NbSCl (R3m)
functional: r²SCAN+D4
density-of-states mass of the electrons: 3.32 mₑ
electrons' least distance to the next band, among the states near their edge: 0.33 eV
electron mass in the lightest direction: 0.74 mₑ
electron mass in the heaviest direction: 1.23 mₑ
electrons' distance to the next band at their edge: 0.74 eV
density-of-states mass of the holes: 0.97 mₑ

Cd(OH)Cl (P63mc)
functional: r²SCAN+rVV10
density: 4.65 g/cm³
energy above competing phases: -36 meV/atom
cohesive energy: 3.29 eV/atom

ThFe3Co2 (P6/mmm)
functional: PBE
density: 9.62 g/cm³
energy above competing phases: 50 meV/atom
cohesive energy: 5.27 eV/atom
states at Fermi level: 1.23 per eV per atom

Bi2Po2S (R-3m)
functional: r²SCAN+rVV10
volume: 33.0 Å³ per atom

ThZrP2 (R-3m)
functional: isotropic Eliashberg theory in PBEsol
superconducting temperature by isotropic Eliashberg theory: 0.0 K

Zr2SbI2 (P-3m1)
functional: PBE
net moment: 0.00 μB per atom

K2TeS2 (Cmc21)
functional: r²SCAN
calculated least direct gap: 1.38 eV

ScBe2H (P-6m2)
functional: phonons alone in r²SCAN, at 300 K
mean free path of electrons at 300 K in r2SCAN: 6.1 nm

Lu2CCl2 (R-3m)
functional: r²SCAN+rVV10
energy of formation: -1.88 eV per atom

Ca7Mg6Si14 (P6/mmm)
functional: r²SCAN
net moment: 0.00 μB per atom

RbZr3C2O2 (P63/mmc)
functional: PBEsol
energy of formation: -1.74 eV per atom

Ra8ZrSn3O16 (Immm), spin-paired calculation
functional: r²SCAN
energy of formation: -2.69 eV per atom

LiNb2Se4 (Pnnm)
functional: r²SCAN+D4
density: 5.95 g/cm³
energy above competing phases: 0 meV/atom
states at Fermi level: 0.45 per eV per atom

CaIn2P2 (R-3m)
functional: r²SCAN
density: 4.43 g/cm³
energy above competing phases: -65 meV/atom
cohesive energy: 3.51 eV/atom

zinc nitride fluoride (Pmc21)
functional: r²SCAN
calculated band gap: 1.68 eV
measured: Zn2NF (phase not stated): band gap 2.8 eV

titanium silicocarbide (P63/mmc)
functional: r²SCAN
width of the hyperbolic range of photon energy: 0.00 eV
chroma C*: 2
lightness L*: 77
redness a*: 0.00
yellowness b*: 2
least plasma energy over polarisations: 4.02 eV